Calculated properties

V2CSi [#166] ((0001) biaxial strain, ε∥ = +2.25%, ε⊥ = 0) was studied in SevenNet-l3i5 (machine-learned potential), where its strain energy equals 14.06 meV atom⁻¹ and its direction-averaged in-plane stress σip (positive for tension) equals 8.355 GPa.
Within r2SCAN, a 2D sheet of ordered WS1.5Se0.5 (uniaxial ΔL/L0 = -0.5% along the in-plane direction orthogonal to a shortest lattice vector) (remark: doubtful) is found to have a VBM depth below vacuum of 5.49 eV.
Within PET-OMat-S (machine-learned potential), Ca4SbNbS8 [#12] is found to have a bulk modulus B0 of 40 GPa.
fcc Nb was studied in PBEsol, where its mean nearest-neighbour distance equals 2.947 angstrom, its a-axis lattice constant equals 4.167 angstrom and its ⟨d⟩ from the Nb site to its 12 NNs equals 2.947 angstrom.
Within r2SCAN, Ag2BaSe2 [#139] ((001) biaxial strain, ε = +2%) is found to have a min. optical phonon freq. at Γ (imag. as negative) of 47.04 cm-1.
Pb2CoMnLa2 [#115] was studied in MACE-MPA-0 (machine-learned potential), where its heat of formation equals -0.21 eV per atom.
Within PBE+D3(BJ), NbSSe [P-6m2] (+1% uniaxial strain along [1-100]) (remark: doubtful: the differences between the cells may be largely numerical noise or rounding) is found to have an electronic density of states near the Fermi level (within about 0.2 eV) of 0.901 states/eV per atom.
AlCo2Nb [#123] was studied in MACE-MPA-0 (machine-learned potential), where its polycrystalline shear modulus in the Voigt-Reuss-Hill approximation equals 87.23 GPa, its Young's modulus (Voigt–Reuss–Hill average) equals 228.8 GPa, its single-crystal elastic constant C11 equals 299.1 GPa, its single-crystal elastic constant C12 equals 116.7 GPa, its single-crystal elastic constant C13 equals 164.4 GPa and its single-crystal elastic constant C33 equals 350.1 GPa.
Within PET-OMAD-S (machine-learned potential), NiPtSi2 [#31] ((010) biaxial strain, ε = -2.4%) is found to have a strain energy of 10.09 meV atom⁻¹ and a direction-averaged in-plane stress σip (positive for tension) of -5.235 GPa.
Within PBE, ordered Ta0.2Nb0.8C [#166] ((0001) biaxial strain, ε = +3%) is found to have an a-axis lattice constant of 3.264 angstrom, a unit-cell parameter c of 38.01 angstrom, a mass density of 8.703 g/cm^3, a mean nearest-neighbour distance of 2.266 angstrom, a shortest C–neighbor distance in the first coordination shell of 2.261 angstrom and a first-shell C bond distance (max.) of 2.285 angstrom.
Within PBE, MnFe6Ga6 [Immm] is found to have a highest spin moment of any atom of 3.630 μ_B.
Within r2SCAN, a 2D sheet of HfSeTe (under an in-plane biaxial strain of +1.5%) (remark: doubtful) is found to have a VBM depth below vacuum of 5.15 eV.
AgDyS2 [R-3m] was studied in PBE, where its average volume per atom equals 21.4 A^3/atom.
Within PET-OMat-S (machine-learned potential), ZnHgCd2S4 [#156] (P3m1 configuration, 10% heteroatomic pairs) is found to have an average volume per atom of 24.8 A^3/atom.
Within PBE, Mg2GeO4 [#164] ((0001) biaxial strain, ε = +1%) is found to have a strain energy of 1.220 meV atom⁻¹ and a direction-averaged in-plane stress σip (positive for tension) of 2.027 GPa.
Within PBEsol, a 2D sheet of PtSnS4 (under an in-plane biaxial strain of +3.6%) is found to have a VBM depth below vacuum of 6.26 eV.